Calculations on dissociative ionisation of gas-phase CH2FCH2F by electron impact, giving CH2F⁺, neutral CH2F and 2 outgoing electrons (parent molecule: 1,2-difluoroethane) with r2SCAN-D4//ωB97X-D3(BJ) yield a thermochemical threshold E_th(0 K) of 12.83 eV.
With PBE0-D3(BJ)//ωB97X-D3(BJ), we obtain for the gas-phase dissociative electron attachment e⁻ + Ni(EtCp)2 → Ni(EtCp)⁻ + EtCp (remark: not checked against measurements; a ground state's spin is unsure) a thermochemical threshold E_th(0 K) of 2.79 eV.
With B2GP-PLYP-D3(BJ)//ωB97X-D3(BJ), we obtain for the gas-phase dissociative ionization e⁻ + AlH2Et → AlHEt + H⁺ + 2 e⁻ (remark: not checked against measurements) a thermochemical threshold E_th(0 K) of 17.09 eV.
Calculations on dissociative ionization of gaseous BCl(NH2) by electron impact to give BCl + NH2⁺ + 2 e⁻ with B2GP-PLYP-D3(BJ)//ωB97X-D3(BJ) (remark: not checked against measurements) yield a thermochemical threshold E_th(0 K) of 15.22 eV.
With CCSD(T)//ωB97X-D3(BJ), we obtain for the polar dissociation of an isolated GeCl(NH2)3 molecule to GeCl(NH2)2⁺ and NH2⁻ by electron impact (remark: not checked against measurements) a thermochemical threshold E_th(0 K) of 9.84 eV.
Calculations on the Ge(NH2)3⁻ + F dissociation channel of electron attachment to an isolated GeF(NH2)3 molecule with r2SCAN-D4//ωB97X-D3(BJ) (remark: not checked against measurements) yield a thermochemical threshold E_th(0 K) of 4.10 eV.
With B2GP-PLYP-D3(BJ)//ωB97X-D3(BJ), we obtain for the gas-phase dissociative electron attachment e⁻ + VMe → V + CH3⁻ (remark: not checked against measurements; a ground state's spin is unsure) a thermochemical threshold E_th(0 K) of 2.14 eV.
With PBE0-D3(BJ)//ωB97X-D3(BJ), we obtain for the gas-phase dissociative electron attachment e⁻ + Ag(N2) → Ag⁻ + N2 (remark: not checked against measurements) a thermochemical threshold E_th(0 K) of -1.10 eV.
With ωB97M-V//ωB97X-D3(BJ), we obtain for the Zr(OH) + O⁺ + 2e⁻ channel in the electron ionization of gas-phase ZrO(OH) (remark: not checked against measurements) a thermochemical threshold E_th(0 K) of 21.31 eV.
With ωB97M-V//ωB97X-D3(BJ), we obtain for the gas-phase dissociative electron attachment e⁻ + Si(nPr)F2 → SiF2⁻ + nPr (remark: not checked against measurements) a thermochemical threshold E_th(0 K) of 1.26 eV.
With B2GP-PLYP-D3(BJ)//ωB97X-D3(BJ), we obtain for the gas-phase ion-pair formation e⁻ + Sn(hmds)2 → Sn(hmds)⁺ + hmds⁻ + e⁻ (hmds: bis(trimethylsilyl)amido) (remark: not checked against measurements) a thermochemical threshold E_th(0 K) of 6.56 eV.
Calculations on the gas-phase ion-pair formation e⁻ + Al(iBu)2 → Al(iBu)⁺ + iBu⁻ + e⁻ with r2SCAN-D4//ωB97X-D3(BJ) (remark: not checked against measurements) yield a thermochemical threshold E_th(0 K) of 8.93 eV.
Calculations on the gas-phase dissociative electron attachment e⁻ + Mo(O)MeCl → Mo(O)Me⁻ + Cl with B2GP-PLYP-D3(BJ)//ωB97X-D3(BJ) (remark: not checked against measurements; a ground state's spin is unsure; spin-contaminated) yield a thermochemical threshold E_th(0 K) of 3.73 eV.
Calculations on the gas-phase dissociative ionization e⁻ + GeH3(OMe) → GeH2(OMe)⁺ + H + 2 e⁻ with PBE0-D3(BJ)//ωB97X-D3(BJ) (remark: not checked against measurements) yield a thermochemical threshold E_th(0 K) of 10.69 eV.
Calculations on the gas-phase ion-pair formation e⁻ + TaCl4(OMe) → TaCl3(OMe)⁺ + Cl⁻ + e⁻ with B2GP-PLYP-D3(BJ)//ωB97X-D3(BJ) (remark: not checked against measurements) yield a thermochemical threshold E_th(0 K) of 6.78 eV.
Calculations on the gas-phase dissociative electron attachment e⁻ + GeH2(vinyl) → GeH(vinyl) + H⁻ with PBE0-D3(BJ)//ωB97X-D3(BJ) (remark: not checked against measurements) yield a thermochemical threshold E_th(0 K) of 1.75 eV.
With r2SCAN-D4//ωB97X-D3(BJ), we obtain for the gas-phase ion-pair formation e⁻ + Mo(PhEt)(CO)3 → Mo(PhEt)(CO)2⁻ + CO⁺ + e⁻ (PhEt: ethylbenzene) (remark: not checked against measurements) a thermochemical threshold E_th(0 K) of 14.98 eV.
With PBE0-D3(BJ)//ωB97X-D3(BJ), we obtain for the gas-phase electron–RhH(CO)2 collision process yielding the Rh(CO)2⁺ fragment ion, a neutral H atom and 2 free electrons (remark: not checked against measurements; a ground state's spin is unsure) a thermochemical threshold E_th(0 K) of 10.64 eV.
Calculations on dissociative ionization of gaseous In(SiH3)2 by electron impact to give In(SiH3) + SiH3⁺ + 2 e⁻ with B2GP-PLYP-D3(BJ)//ωB97X-D3(BJ) (remark: not checked against measurements) yield a thermochemical threshold E_th(0 K) of 9.25 eV.
With ωB97M-V//ωB97X-D3(BJ), we obtain for the gas-phase ion-pair formation e⁻ + TaCl4(OPh) → TaCl4⁺ + OPh⁻ + e⁻ (remark: not checked against measurements) a thermochemical threshold E_th(0 K) of 8.22 eV.
With r2SCAN-D4//ωB97X-D3(BJ), we obtain for the gas-phase dissociative ionization e⁻ + HfCp2(OH)2 → HfCp2(OH)⁺ + OH + 2 e⁻ (remark: not checked against measurements) a thermochemical threshold E_th(0 K) of 10.34 eV.
Calculations on the gas-phase dissociative ionization e⁻ + Sb(iPr)Cl2 → Sb(iPr)Cl⁺ + Cl + 2 e⁻ with ωB97M-V//ωB97X-D3(BJ) (remark: not checked against measurements) yield a thermochemical threshold E_th(0 K) of 11.16 eV.
Calculations on the gas-phase dissociative electron attachment e⁻ + Nb(OMe)2 → Nb(OMe) + OCH3⁻ with r2SCAN-D4//ωB97X-D3(BJ) (remark: not checked against measurements) yield a thermochemical threshold E_th(0 K) of 3.56 eV.
With B2GP-PLYP-D3(BJ)//ωB97X-D3(BJ), we obtain for the gas-phase ion-pair formation e⁻ + GaMe(OSiH3) → GaMe⁺ + SiH3O⁻ + e⁻ (remark: not checked against measurements) a thermochemical threshold E_th(0 K) of 7.83 eV.
Calculations on the gas-phase dipolar dissociation e⁻ + GaCl(OH2) → GaCl⁻ + H2O⁺ + e⁻ with ωB97M-V//ωB97X-D3(BJ) (remark: not checked against measurements) yield a thermochemical threshold E_th(0 K) of 12.62 eV.
Calculations on the gas-phase dissociative electron attachment e⁻ + InH2(OSiMe3) → InH2 + OSiMe3⁻ with CCSD(T)//ωB97X-D3(BJ) (remark: not checked against measurements) yield a thermochemical threshold E_th(0 K) of 1.22 eV.
Calculations on electron attachment to an isolated MnO(OH) molecule with dissociation into neutral MnO and the OH⁻ anion with r2SCAN-D4//ωB97X-D3(BJ) (remark: not checked against measurements) yield a thermochemical threshold E_th(0 K) of 1.82 eV.
Calculations on the ionizing electron–HfCl2(NH2) collision in the gas phase that yields the HfCl2 cation, a neutral NH2 fragment and 2 free electrons with B2GP-PLYP-D3(BJ)//ωB97X-D3(BJ) (remark: not checked against measurements) yield a thermochemical threshold E_th(0 K) of 12.03 eV.
Calculations on the gas-phase dissociative ionization e⁻ + IrH2 → IrH + H⁺ + 2 e⁻ with B2GP-PLYP-D3(BJ)//ωB97X-D3(BJ) (remark: not checked against measurements) yield a thermochemical threshold E_th(0 K) of 16.58 eV.
With B2GP-PLYP-D3(BJ)//ωB97X-D3(BJ), we obtain for the gas-phase dissociative electron attachment e⁻ + Hthd → (CH3)3CC(OH)CHCO⁻ (rearranged) + tBu (parent molecule: 2,2,6,6-tetramethyl-3,5-heptanedione (enol)) (remark: not checked against measurements) a thermochemical threshold E_th(0 K) of 0.67 eV.
With B2GP-PLYP-D3(BJ)//ωB97X-D3(BJ), we obtain for the gas-phase dissociative electron attachment e⁻ + ZnH(SiMe3) → ZnH + SiMe3⁻ (remark: not checked against measurements) a thermochemical threshold E_th(0 K) of 2.08 eV.
With r2SCAN-D4//ωB97X-D3(BJ), we obtain for the gas-phase dissociative electron attachment e⁻ + BCl(NH2) → BCl + NH2⁻ (remark: not checked against measurements) a thermochemical threshold E_th(0 K) of 3.79 eV.